First-principles data

At the r2SCAN ΔSCF on r2SCAN+rVV10 geometries level, a Sb atom (in I2Sb; bonded to 2 I, and to O of the surface) of the adsorbed product of the step O-H* + SbI3 → O-SbI2* + HI on silanol-terminated SiO₂ (α-cristobalite, (101) face) with 4.9 single ≡Si–OH sites per nm² (coverage 0.61 per nm²) (remark: not checked against measurements; the product may have lower forms; less sure, as electrons probably drifted into a level that the hole pulls down) shows a Sb 3d5/2 core-level shift with respect to Sb bound to 3 I atoms in gaseous SbI₃ of -0.36 eV and a core-hole screening part of the Sb 3d5/2 CLS relative to Sb coordinated to 3 I in an isolated SbI₃ molecule of -0.33 eV.